DFT results

YTa2Ru3 (space group P4/mmm) by DFT-PBEsol -> elastic constant C33 245.0 GPa, elastic constant C44 61.47 GPa, Drude plasma energy (mean over directions) 3.649 eV, Drude plasma energy (in the basal plane) 3.472 eV, Drude plasma energy (along c) 3.978 eV, resistivity times mean free path, ρλ (mean over directions) 13.98 10⁻¹⁶ Ω m²
Al2AsPSe6Te2 (space group P1) by DFT-PBEsol -> electron effective mass 0.83 electron masses
Cs2NaMoF6 (space group Fm-3m) by Hartree-Fock -> lowest optical phonon at the zone centre (negative if imaginary) 73.91 cm⁻¹
AlIn3NPAs2 (space group Amm2) by DFT-r2SCAN -> mean distance from In to its nearest neighbour 2.348 Å